Simulation summary

r²SCAN predicts that Dy2O2S [P-3m1] has a zz component of the O electric-field-gradient tensor in its principal axis system of -1.58 ×10²¹ V/m², an electric field gradient asymmetry η at the oxygen nucleus of 0.00, an O quadrupolar coupling constant C$_Q$ (absolute value) of 0.981 MHz, a highest ν$_{NQR}$(O) of 0.294 MHz, a zz component of the S electric-field-gradient tensor in its principal axis system of 1.63 ×10²¹ V/m² and an electric field gradient asymmetry η at the sulfur nucleus of 0.00.
r²SCAN gives Rh$_2$WTi$_3$ [P4/mmm, No. 123] a DOS at E$_F$ with SOC of 0.61 per eV per atom and a cohesive energy with SOC of 5.93 eV per atom.